Compound; Symmetry; Case; Functional; Result
silica (SiO2); Ibam; at 6 gigapascals; PBEsol+D3(BJ); lowest optical phonon at the zone centre (negative if imaginary) 228.4 cm⁻¹
lithium hydrosulfide (LiHS); Ama2; -; PBEsol; "lowest optical phonon at the zone centre (negative if imaginary) 124.8 cm⁻¹; mean electronic relative permittivity 3.283; long-wavelength refractive index (mean over directions) 1.812"
hexagonal Mn3Ge; P63/mmc; +2.4% biaxial strain in the (11-20) plane; PET-OMat-S (machine-learned potential); lowest optical phonon at the zone centre (negative if imaginary) 53.40 cm⁻¹
NaAlSiSe4; I-4; -; HSE06; lowest optical phonon at the zone centre (negative if imaginary) 62.94 cm⁻¹
Ba2Fe2Rh2SbAs3; C2; -; PBEsol; lowest optical phonon at the zone centre (negative if imaginary) 66.40 cm⁻¹
TaPd; P4/nmm; uniaxial strain ∥ [100]: +1.6%, transverse dimensions constant; EAM (force field); lowest optical phonon at the zone centre (negative if imaginary) 110.2 cm⁻¹
NaCu3SSe; P3m1; -; r²SCAN; lowest optical phonon at the zone centre (negative if imaginary) 46.35 cm⁻¹
Sn2Ge3S2Te3; Cm; ε_[100] = -1%, uniaxial; PET-MAD-S 1.6 (machine-learned potential); lowest optical phonon at the zone centre (negative if imaginary) 38.10 cm⁻¹